Simulation summary

PBEsol run on amorphous SiO2 with 4.1 OH per nm², band of the symmetric C-H stretch of CH2 bonded to C and N (2 modes per cell) at the reacting site before the step O-H* + (O)2Hf(NEtMe)2* → (O)3Hf(NEtMe)* + HNEtMe (earlier: Hf(NEtMe)4 binds at O-H and loses NEtMe as HNEtMe, then the grafted group loses NEtMe as HNEtMe to another O-H), 1.5 nm² cell (remark: not checked against measurements; one small patch, and a learned potential made the glass; rough, from few k-points) finished: in-plane infrared intensity Ix + Iy per cell = 46 km/mol
rev-vdW-DF2 run on OH-terminated amorphous InGaZnO4 (6.9 OH nm⁻²), band of the skeletal bend at Si bonded to four O (mixed with the skeletal bend at O bonded to C and Si; rock of CH3 bonded to C; the higher in wavenumber of 2 such; one mode per cell) at the reacting site after the step O-H* + Si(OEt)4 → O-Si(OEt)3* + EtOH, A_cell = 1.2 nm² (remark: not checked against measurements; one small patch, and a learned potential made the glass; the product may have lower forms) finished: IR band intensity per simulation cell (electric field along the surface normal) = 0.1 km/mol
rev-vdW-DF2 run on clean Si(001)-2×1, band of the umbrella of CH3 bonded to Si (one mode per cell) at the reacting site after the step SiH3CH3(g) → SiH2CH3* + H* (at neighbouring atoms of two dimers in one row (bare Ge and bare Ge)), 2.4 nm² cell (remark: not checked against measurements; the product may have lower forms) finished: IR band intensity per simulation cell (electric field along the surface normal) = 2.1 km/mol
PBEsol run on β-Si3N4(0001) with 6.0 NH2/nm² and 6.0 NH/nm², band of the scissor of NH2 bonded to Si (2 modes per cell) at the reacting site before the step N-H* + SiH3(NiPr2) → N-SiH3* + HNiPr2, A_cell = 1.5 nm² (remark: not checked against measurements; rough, from few k-points) finished: in-plane infrared intensity Ix + Iy per cell = 21 km/mol
r²SCAN+rVV10 run on Ru(0001), with a quarter layer of O in hcp hollows (2×2), band of the skeletal bend at C bonded to three C, Pt and Ru (mixed with the rock of CH2 bonded to C and Ru; skeletal bend at CH bonded to two C and Pt; the 4th highest in wavenumber of 4 such; one mode per cell) at the reacting site after the step Pt(MeCp)Me3 → C9H15Pt* + H* (Pt(MeCp)Me3 dissociates at a C-H bond of the ring's methyl), A_cell = 1.0 nm² (remark: not checked against measurements; the product may have lower forms) finished: IR band intensity per simulation cell (electric field along the surface normal) = 2.1 km/mol
PBEsol run on OH-terminated amorphous HfO2 (6.7 OH nm⁻²), band of the bend of OH bonded to two Hf (mixed with the Hf-O stretch of OH bonded to two Hf; the 6th highest in wavenumber of 6 such; one mode per cell) at the reacting site before the step O-H* + O-HfCl3* → (O)2HfCl2* + HCl (earlier: HfCl4 binds at O-H and loses Cl as HCl), A_cell = 1.2 nm² (remark: not checked against measurements; one small patch, and a learned potential made the glass) finished: IR band intensity per simulation cell (electric field along the surface normal) = 25 km/mol
PBEsol run on Ge(100)-(2×1), with one H on each dimer atom, band of the C-H stretch of CH2 bonded to C and N (the higher in wavenumber of 2 such; one mode per cell) at the reacting site after the step Ge-H* + Hf(NEtMe)4 → Ge-NEtMe* + HfH(NEtMe)3, 1.3 nm² cell (remark: not checked against measurements; the product may have lower forms) finished: IR band intensity per simulation cell (electric field along the surface normal) = 3.2 km/mol
PBEsol run on bare Ir(111) surface, band of the antisymmetric Ru-C stretch of CH bonded to two C and Ru (mixed with the skeletal bend at CH bonded to two C and Ru; 2 modes per cell) at the reacting site after the step RuCp2 → Ru(C5H5)* + C5H5*, A_cell = 1.0 nm² (remark: not checked against measurements; the product may have lower forms) finished: IR band intensity per simulation cell (electric field along the surface normal) = 0.1 km/mol
r²SCAN+rVV10 run on bare Al(111) surface, band of the symmetric Al-O stretch of O bonded to three Al (mixed with the motion of the slab's own bonds; one mode per cell) at the reacting site after the step MoO2Cl2 → MoOCl2* + O*, A_cell = 1.1 nm² (remark: not checked against measurements; the product may have lower forms) finished: IR band intensity per simulation cell (electric field along the surface normal) = 1.8 km/mol